Calculated properties

According to r²SCANh, Ba₂Zn₂PSbF₂ (space group P4mm) has a calculated direct gap E_g,dir of 0.641 eV.
At the PBEsol level, SrSn2 (space group I41/amd) shows a density of states within about 0.2 eV of the Fermi energy of 0.455 states/eV per atom, a G_H of 12.59 GPa, a Young's modulus E in the Hill approximation of 34.01 GPa, an elastic stiffness constant C11 of 56.17 GPa, an elastic stiffness constant C12 of 23.61 GPa and an elastic stiffness constant C13 of 27.63 GPa.
At the mBJ level, GeS₂ (space group Pnnm) shows a calculated direct gap E_g,dir of 1.153 eV.
According to OFR2, Hg3ZnSe2Te2 (space group Amm2) has a mean atomic volume of 30 Å³ per atom.
According to WC, Ca₂Sc₆O (space group Fm3̄m) has a density of states within about 0.2 eV of the Fermi energy of 1.633 states/eV per atom.
At the r2SCAN level, Zn4AsPN6 (space group Cm) (+1% biaxial strain in the (010) plane) shows a lowest ω_opt(Γ) (< 0 if imaginary) of 125.5 cm-1, a mean electronic dielectric constant ε_∞ of 5.408 and a directionally averaged long-wavelength refractive index of 2.325.
According to PET-OMat-S+D3(BJ) (machine-learned potential), Na₂AgCl₃ (space group Immm) (remark: without LO-TO splitting) has a highest Γ-point phonon frequency of 205 cm-1.
At the MS2 level, K₂Rb₂SSe (space group P4mm) shows a formation enthalpy of -1.0 eV/atom.